Computed values

Within PET-OMat, Ce3O2Se3 [I4/mmm] (temperature: 1200) is found to have a thermal expansion anisotropy (α_max − α_min along the cell axes) from 300 K to 1200 K in MD with a universal potential of 5.1 ×10⁻⁶ K⁻¹. As4LaPd6 [#187] (temperature: 1200) was studied in PET-MAD, where its thermal expansion anisotropy (α_max − α_min along the cell axes) from 300 K to 1200 K in MD with a universal potential equals 0.9 ×10⁻⁶ K⁻¹. Fe3MnTi2 [#194] (temperature: 1200) was studied in PET-OMat, where its thermal expansion anisotropy (α_max − α_min along the cell axes) from 300 K to 1200 K in MD with a universal potential equals 2.9 ×10⁻⁶ K⁻¹. Within PET-MAD, Y3Rh2Si3 [Cmcm] (temperature: 1200) is found to have a thermal expansion anisotropy (α_max − α_min along the cell axes) from 300 K to 1200 K in MD with a universal potential of 14.4 ×10⁻⁶ K⁻¹.